Computed values

Formula & Symmetry & Case & Theory & Remark & Result \\
\hline
gaseous IrH2F2 & - & name: difluorodihydridoiridium & ωB97M-V without VV10//ωB97X-D3(BJ) & - & μ 0.44 D \\
O3 adsorbed on hydroxylated anatase TiO2(001), with 4.7 terminal OH per nm² & - & coverage 0.78 per nm², intact & r2SCAN+rVV10 & the real surface's reconstruction is left out & E$_{def}$(surface) 0.14 eV; molecular deformation energy on adsorption 0.02 eV; interaction energy between the distorted adsorbate and distorted surface -0.57 eV; adsorption energy contribution from nonlocal vdW correlation -0.19 eV; ΔE$_{ZPE}$ on adsorption 0.05 eV; highest-frequency harmonic mode of the adsorbate 1209 cm⁻¹ \\
amorphous 5:1:6 indium-gallium-zinc oxide & - & H atom (of a hydroxyl; nearest O at 0.971 and 2.41 Å; its O has Zn at 2.03 Å (which has 4 O), In at 2.25 Å (6 O), In at 2.33 Å (6 O)) at interstitial H (charge +1; as a hydroxyl; nearest metals Zn at 2.4 Å, Zn at 2.6 Å, In at 2.7 Å, In at 2.9 Å and Zn at 3.0 Å) & HSE06 on r2SCAN geometries & such values missed their lab check, which had only other elements; a learned potential made the glass & quadrupolar coupling C_Q(²H) 0.289 MHz; η$_{Q}$ 0.03 \\
Ru adatom on Ru(0001) & - & no chemical reaction with the support & RPBE & the same calculation in r2SCAN+rVV10 missed its lab check & adatom adsorption energy vs. free atom, sign chosen so that positive means bound 4.78 eV \\
wurtzite AlN with Ca on 16.7% of the cation sites and Hf on 16.7% of the cation sites & - & stress-free, one quasi-random Al32Ca8Hf8N48 cell, uniform polarization reversal through the layered hexagonal structure & GGA-PBEsol & the same calculation in r2SCAN+rVV10 missed its lab check; real films switch at far lower fields & ideal coercive field from the steepest point of the switching energy profile, forward 16.3 MV/cm; backward intrinsic coercive field (maximum-slope estimate from the switching path) 15.3 MV/cm \\
gas-phase reaction HfI4 + Si(OOH)(OSiH3)3 → Hf(OOSi(OSiH3)3)I3 + HI & - & second reactant: a molecular model of a hydroperoxide; surface modeled: silica & PBE0-D3(BJ)//ωB97X-D3(BJ) & not checked against measurements; the new group bends back onto the metal, which a surface may not allow & reaction enthalpy ΔH$_{r}$ (298 K) -37.5 kJ mol⁻¹ \\
P42/nmc HfO$_{2}$ containing 6.25 cation% Y, 6.25 cation% Sc and compensating vacancies on 3.12% of O sites & - & no applied stress, one SQS realization with cell contents Hf$_{28}$Y$_{2}$Sc$_{2}$O$_{62}$ & DFT-LDA & not checked against measurements; the tetragonal cell is distorted, and is tetragonal only on average & shortest pseudocubic lattice parameter 5.043 Å; pseudocubic lattice parameter b$_{pc}$, with a$_{pc}$ ≤ b$_{pc}$ ≤ c$_{pc}$ 5.047 Å; largest of the three pseudocubic cell lengths 5.067 Å \\
amorphous Ga-Zn oxide (Ga:Zn = 5:1) & - & H atom (neighbours Ga at 1.67 Å (which has 3 O), Ga at 1.88 Å (3 O); nearest O at 2.71 and 2.72 Å) at an O vacancy holding one H (charge 0; as H on metal; the missing O was bonded to 3 Ga; nearest metals Ga at 1.8 Å, Ga at 1.9 Å, Ga at 2.8 Å, Ga at 2.9 Å and Zn at 3.4 Å) & LAK on r2SCAN geometries & a learned potential made the glass; the structure isn't a minimum in HSE06; this form is never the stable one in HSE06 & local s spin magnetization inside the PAW sphere 0.019 electrons \\
AlIr & Pm$\bar{3}$m & bound F–vacancy pair, with the vacancy on the Ir site,, nearest neighbors of F: 6 Al & r2SCAN meta-GGA & the real crystal is probably full of vacancies, unlike this ideal one & Bader charge on F -0.99 e; fluorine atomic volume V from Bader partitioning 9.9 Å³ \\
vacancy-compensated Ni-doped Pca2₁ Hf$_{0.5}$Zr$_{0.5}$O$_{2}$, Ni on 6.25% of cation sites and vacancies on 3.12% of O sites & - & zero stress, single Hf$_{15}$Zr$_{15}$Ni$_{2}$O$_{62}$ SQS, single domain, axis 1 ∥ long axis, axis 3 ∥ P (fluorite reference) & DFT-LDA & not checked against measurements; the gap is narrow, which makes responses unsure & e$_{33}$ -0.96 C m⁻²; e$_{31}$ -0.39 C m⁻²; e$_{32}$ -1.10 C m⁻²; e$_{15}$ 0.04 C m⁻²; e$_{24}$ 0.75 C m⁻² \\
Ba & Im$\bar{3}$m & at the r2SCAN equilibrium geometry & r2SCAN meta-GGA & the structure isn't fully relaxed & ρ₀λ figure of merit in the constant-mean-free-path approximation 25.4 ×10⁻¹⁶ Ω m² \\
extra Na atom in OSG (SiCOH) in which one quarter of the bridges are CH$_{2}$ & - & cell average, taking the minimum-energy configuration from each cell & r2SCAN meta-GGA & not checked against measurements; the glass is a bond-switching model; charge or spin leaves the guest in some cells & (+1/0) charge transition level above the VBM 4.77 eV \\
phosphosilicate glass (P/Si molar ratio 0.125, simulated as Si$_{32}$P$_{4}$O$_{74}$) & - & reaction P-O + HF → P-F + H-O of one molecule with one P-O bond, one typical site, bond length 1.56 Å, attacked P bound to 4 O, leaving O bound to 1 P and 1 Si with a bond angle of 143°, in the transition state & r2SCAN+rVV10 & the glass is a bond-switching model; other bonds change too; the highest of 3 saddles; the H passes by way of another atom; a higher saddle may lie on the way & partial-Hessian imaginary frequency (remaining host atoms fixed) 173 cm⁻¹; leaving-group distance d(P–O_lg) at the attacked P 2.23 Å; P···F separation of the attacked centre and the guest molecule's F 1.56 Å; distance of the transferred hydrogen atom from the molecule's fluorine atom 3.17 Å; separation between the departing oxygen and the hydrogen being transferred 1.52 Å \\
SiO$_{2}$(101) (α-cristobalite, 4.9 single silanols/nm²) & - & band of the Si-O stretch of OH bonded to Si (mixed with the motion of the slab's own bonds; bend of OH bonded to Si; one mode per cell) at the reacting site before the step O-HfCl3* + NH3 → O-HfCl2(NH2)* + HCl (earlier: HfCl4 binds at O-H and loses Cl as HCl), 1.6 nm² per periodic cell & rev-vdW-DF2 & - & mean internuclear distance r of the bonds taking part in the stretch 1.633 Å \\
amorphous In-Ga-Zn oxide (In:Ga:Zn = 4:2:3) & - & Zn atom (bonded to 5 O; to 4 O without the defect; 2.46 Å from the defect) at interstitial H (charge -1; as a hydroxyl; nearest metals Ga at 2.3 Å, Zn at 2.5 Å, Zn at 2.5 Å, Zn at 2.5 Å and Ga at 2.6 Å) & LAK on r2SCAN geometries & such values missed their lab check; a learned potential made the glass; it may ionize in a larger cell; metals trap two of the electrons, and in HSE06 such forms are almost never as stable as charge +1 & C_Q(⁶⁷Zn) -14.7 MHz \\
Si(110) surface with all other surface sites capped by H & - & reaction SiH2CH3* → SiH* + CH4(g) (elimination from an adsorbed fragment; the group's CH3 leaves with one of its own H atoms) at two bonded surface atoms (Si-SiH2CH3 and Si-H), in-plane supercell area 1.25 nm² & HSE06-D3(BJ)//r2SCAN+rVV10 & not checked against measurements & reaction energy to the separated products 1.91 eV; reaction energy to the adsorbed products, before desorption 1.74 eV; energy required to desorb the gaseous product 0.17 eV \\
CH$_{2}$CC* fragmentation step giving CH$_{2}$* + C2* on an Mo(111) slab & - & - & harmonic transition-state theory on RPBE//rev-vdW-DF2 & - & log10(k$_{f}$/s⁻¹) at 200 °C 3.6; log10(k$_{f}$/s⁻¹) at 300 °C 5.2; log10(k$_{f}$/s⁻¹) at 400 °C 6.4; log10(k$_{rev}$/s⁻¹) at 300 °C, per site at unit coverages 3.9 \\
an N vacancy in a stack of amorphous Al2O3 between TaN(001) electrodes & - & in the electrode's outer plane at interface 1, at a site bonded to 1 Al + 5 Ta, 8.0×10¹³ per cm² & HSE06 hybrid DFT & one site in one model; includes a wider rearrangement of the stack; another form of the defect shifts it differently; only its sign was checked against measurements & ΔSBH for electrons (positive = increase in effective work function) 0.03 eV \\
RuCl2(CO)2* → RuCl2(CO)* + CO* step on ruthenium/silicon-terminated CsCl-type RuSi(110) & - & - & RPBE//rev-vdW-DF2 & this method puts whole depositions too far uphill & ΔE of reaction with adsorbates at infinite separation -0.31 eV \\
Si on the Sc sublattice at the Σ5 (210)[001] symmetric tilt GB of Cu3Au-type Al$_{3}$Sc & - & replacing Sc at the most open boundary site, coverage of one solute atom per 1.12 nm² & r2SCAN meta-GGA & not checked against measurements; the solute relaxes over 1 Å off that site & E$_{seg}$ vs. substitutional solute in bulk Al$_{3}$Sc (E$_{seg}$ < 0: segregation favored) -1.04 eV \\
bare Cu(111) & - & H2O adsorbed on a full inhibitor layer of pivalic acid (bound by tBuCOOH → C5H9O2* + ½ H2; 3.4 per nm²), 1.48 nm² cell, gas at 10 Pa & transition-state theory on rev-vdW-DF2//r2SCAN+rVV10 & r2SCAN+rVV10 missed its lab check on layers' densities and losses & log10(θ) at adsorption-desorption equilibrium for the intact molecule, 250 °C, reactions ignored -3.5 \\
CH$_{2}$CHCH$_{2}$* ⟶ CH$_{2}$CHCH* + H* at the Si-terminated (011) facet of RhSi (MnP structure type, lattice constants b < a < c) & - & - & optB88-vdW//rev-vdW-DF2 & not checked against measurements & ΔE of reaction with adsorbates at infinite separation 0.11 eV \\
monoclinic HfO$_{2}$ & - & substitutional S on the O site, O sublattice position coordinated by 3 Hf atoms, mean separation 2.08 Å, total spin magnetization 0 μB (charge state +6), 1 μB (charge state +5), metastable state of the +6 defect & HSE06 hybrid DFT & it has rearranged away from the named sites; the same atoms are lower as another defect; one charge is never the lowest (negative U); an unsure charge correction; one vibration describes it poorly; the host also self-traps holes; such barriers missed their lab check, and real ones can be far lower & classical hole trapping barrier from configuration-coordinate potential energy curves, defect charge +5 before capture 0.38 eV; ΔE$_{b}$ for h⁺ capture (Marcus), initial charge state +5 0.20 eV \\
hydroxyl-covered (0001) plane of α-phase Al$_{2}$O$_{3}$ with 15.3 × 10¹⁴ bridging OH groups per cm² & - & ordered monolayer of the silanetriol C8H20O3Si (O-H* + R-Si(OH)3 → O-Si(OH)2R* + H2O, R = octyl), coverage 3.41 molecules nm⁻², 2 per surface cell & optB88-vdW on rev-vdW-DF2 geometries & not checked against measurements; the silanes aren't cross-linked & reaction energy per molecule relative to the uncoated surface and gas-phase molecules (negative = favorable) -1.31 eV \\